Calculated properties

[DD-RSH-CAM] MgCd2HgTe4 (space group I-42m): theoretical band gap = 1.79 eV
[SevenNet-l3i5 (machine-learned potential)] Li5GaO4 (space group P2/m): formation energy = -1.84 eV/atom
[EAM (force field)] tetragonal ZrPt2Ni (space group P4/mmm) (remark: doubtful: it relaxed to a cell whose proportions differ from the given one's by over 8%): lowest optical phonon at the zone centre (negative if imaginary) = 68.55 cm⁻¹
[DFT-LDA] orthorhombic Mo2MnVPt4 (space group Cmmm): magnetic moment = 0.29 μB/atom
[DFT-LDA] hexagonal TiWCAs (space group P6_3mc): formation energy = -0.59 eV/atom
[r2SCAN meta-GGA] LuZr3N4 (space group Cmmm): density = 8.531 g/cm³, mean distance to the nearest neighbour = 2.297 Å, lattice constant a = 6.535 Å, lattice constant b = 9.227 Å, lattice constant c = 3.258 Å, mean distance from the Lu site to its 6 nearest neighbours = 2.327 Å
[DFT (PBEsol)] alpha-V2O5 (space group Pmmn), +1% biaxial strain in the (001) plane: energy relative to the unstrained cell = 1.935 meV/atom, mean in-plane stress, positive in tension = 2.505 GPa
[r2SCAN meta-GGA] rhombohedral V3Mo2 (space group R-3m): resistivity from phonons at 300 K (in the basal plane) = 14.13 μΩ cm, resistivity from phonons at 300 K (along c) = 13.11 μΩ cm, electron-phonon coupling constant λ = 0.405, electrons' mean free path at 300 K = 6.497 nm
[DFT-LDA] trigonal Zn8S3SeTe4 (space group P3m1) (remark: doubtful: it includes the strain energy of another functional's geometry): formation energy = -0.56 eV/atom
[r2SCAN meta-GGA] orthorhombic Cd2SnZn2Te5 (space group Imm2): electron effective mass = 0.26 m_e
[PET-OMat-S (machine-learned potential)] hexagonal Ta3C2As (space group P6_3/mmc) (remark: without LO-TO splitting): highest zone-center phonon = 611 cm-1
[HSE06 hybrid DFT] rhombohedral CsNa2BiBr6 (space group R3): theoretical band gap = 4.45 eV
[r2SCAN meta-GGA] monoclinic K2YBiSeS3 (space group Pm): highest zone-centre vibration of the computed cell = 253.0 cm⁻¹, energy of mixing from K2YBiS4 and K2YBiSe4 in the P2/m structure = 7.77 meV/atom
[PET-OMat-S (machine-learned potential)] Al4NPSbAs (space group I-4): bulk modulus = 84 GPa
[optB86b-vdW] orthorhombic MgSiAsP (space group I2_12_12_1): electron effective mass = 0.35 m_e
[WC] KBrCl2 (space group R-3m): theoretical band gap = 2.20 eV
[PET-OMat-S (machine-learned potential)] CdInAsTe (space group R3m): shear modulus (Hill average) = 16.72 GPa, Young's modulus (Hill average) = 43.98 GPa, elastic constant C11 = 65.58 GPa, elastic constant C12 = 26.42 GPa, elastic constant C13 = 25.13 GPa, elastic constant C33 = 73.17 GPa
[DFT-LDA] rhombohedral Mg2Pb3S3Se2 (space group R-3m): hole mass (harmonic mean over directions) = 0.232 m_e
[OFR2] hexagonal CaAuAl (space group P-62m): volume = 20.9 Å³/atom
[r2SCAN+D3(BJ)] TeSe7O18 (space group R3): highest zone-centre vibration of the computed cell = 875.8 cm⁻¹, energy of mixing from Te4O9 and Se4O9 in the R-3 structure = -44.02 meV/atom
[rVV10] rhombohedral In2Sb2S3Se3 (space group R3m): volume = 25.8 Å³/atom
[r2SCAN meta-GGA] trigonal ZrHfNbN3 (space group P3m1), -2.25% (0001) biaxial strain: lattice constant a = 3.122 Å, lattice constant c = 7.946 Å, density = 10.02 g/cm³, mean distance to the nearest neighbour = 2.216 Å, shortest distance from Nb to its first shell of neighbours = 2.213 Å, longest distance from Nb to its first shell of neighbours = 2.249 Å
[PET-OMat-S (machine-learned potential)] Mg4SSeTe2 (space group Amm2): shear modulus (Hill average) = 14.29 GPa, Young's modulus (Hill average) = 38.23 GPa, Poisson's ratio (Hill average) = 0.338, longitudinal speed of sound in a polycrystal = 4.227 km/s, transverse speed of sound in a polycrystal = 2.090 km/s, elastic Debye temperature = 226.3 K
[HSE06 hybrid DFT] tetragonal Ca3W2N6 (space group I4/mmm), -2.4% (001) biaxial strain: theoretical band gap = 0.00 eV